DFT results

With DFT (PBEsol), we obtain for GeSiO2S2 [C2] (+1.5% shear strain between [010] and [100]) (remark: doubtful) an orientationally averaged effective hole mass (harmonic average) of 2.172 m_0.
Calculations on SnSi<sub>3</sub>O<sub>8</sub> [C2] (using the GeSi<sub>3</sub>O<sub>8</sub> cell parameters) with DFT (PBE) (remark: doubtful) yield an orientationally averaged effective hole mass (harmonic average) of 4.029 m_0.
Calculations on Hg<sub>3</sub>Zn<sub>2</sub>CdS<sub>3</sub>Se<sub>3</sub> [P31m] with DFT (r2SCAN) yield an orientationally averaged effective hole mass (harmonic average) of 0.177 m_0.
Calculations on trirutile MgSb<sub>2</sub>O<sub>6</sub> with SCAN yield an orientationally averaged effective hole mass (harmonic average) of 1.502 m_0.